1. Si(100) (2×1) surface with two H per dimer, one on each dimer atom, reaction Si-H* + AlMe2(OiPr) → Si-AlMe(OiPr)* + CH4 (ligand exchange on a hydrogen-ended surface), 1.18 nm² supercell: transition-state theory on rev-vdW-DF2//r2SCAN+rVV10 (remark: not checked against measurements) log10 of the rate constant in s⁻¹ from the adsorbed state at 100 °C -1.4, log10 of the rate constant in s⁻¹ from the adsorbed state at 200 °C 1.6, log10 of the rate constant in s⁻¹ from the adsorbed state at 300 °C 3.5, log10 of the rate constant in s⁻¹ from the adsorbed state at 400 °C 4.9
2. amorphous SiO2 surface with an OH density of 4.1 nm⁻², reaction O-H* + (O)2SiHCl* → (O)3SiH* + HCl (later ligand exchange; following O-H* + SiHCl3 → O-SiHCl2* + HCl and then O-H* + O-SiHCl2* → (O)2SiHCl* + HCl; the grafted Si is bonded to two O of the surface), 1.45 nm² supercell: transition-state theory on ωB97M-V//r2SCAN+rVV10 (remark: r2SCAN+rVV10 missed its lab check on barriers; may be largely strain; one patch of a glass that a learned potential made) log10 of the rate constant in s⁻¹ at 100 °C -16.4, log10 of the rate constant in s⁻¹ at 200 °C -10.3, log10 of the rate constant in s⁻¹ at 300 °C -6.4, log10 of the rate constant in s⁻¹ at 400 °C -3.6
3. otherwise clean Si(001)-2×1, reaction SiH2* → SiH* + H* (decomposition of an adsorbed fragment; the group's H moves to a surface Si atom that is bonded to its site) bridging neighbouring atoms of two dimers in one row (Si and Ge), 2.36 nm² cell: transition-state theory on RPBE//r2SCAN+rVV10 (remark: r2SCAN+rVV10 missed its lab check on barriers; a state with two lone dangling bonds may have a lower, spin-polarized form) log10 of the rate constant in s⁻¹ at 400 °C 8.0, log10 of the rate constant in s⁻¹ at 600 °C 9.2, log10 of the rate constant in s⁻¹ at 800 °C 10.0, log10 of the rate constant in s⁻¹ at 1000 °C 10.5